orthorhombic InB4P4Sb in #44 by PET-OMAD-S (machine-learned potential) → Debye temperature (elastic) 523.4 K
tetragonal ordered Mg0.25Hg0.25Zn0.5Se in #115 by GGA-PBEsol → Debye temperature (elastic) 216.4 K
triclinic ordered AuSeI0.25Br0.75 in #1 by GGA-PBEsol → Debye temperature (elastic) 123.3 K
PdNiGa2 in P4/mmm by GGA-PBEsol → Debye temperature (elastic) 289.1 K
trigonal ordered Cd0.75Mg0.25Se0.75Te0.25 in #156 by GGA-PBEsol → Debye temperature (elastic) 178.7 K
monoclinic BaAu2As2 in #11 by r²SCAN → Debye temperature (elastic) 188.7 K
monoclinic TiNbMoSi6 in #3 by GGA-PBEsol → Debye temperature (elastic) 718.4 K
orthorhombic ZnAgAsO4 in #63 by GGA-PBEsol → Debye temperature (elastic) 297.4 K
monoclinic CuAu3Ag8 in #12 by EAM (force field) → Debye temperature (elastic) 222.9 K
Nb2AlMo in P4/mmm by GGA-PBEsol → Debye temperature (elastic) 388.9 K
HfTiMoAg in P4mm by GGA-PBEsol → Debye temperature (elastic) 271.6 K
tetragonal HfIr2Cu in #123 by HSE → Debye temperature (elastic) 341.5 K
Al3BN2P2 in P-4m2 by HISS → Debye temperature (elastic) 862.5 K
tetragonal Mn2CdGe in #107 by GGA-PBEsol → Debye temperature (elastic) 362.0 K
TaVNbRu in P4mm by HSE → Debye temperature (elastic) 374.3 K
tetragonal ordered Cd0.4Zn0.6S0.8Se0.2 in #119 by GGA-PBEsol → Debye temperature (elastic) 268.7 K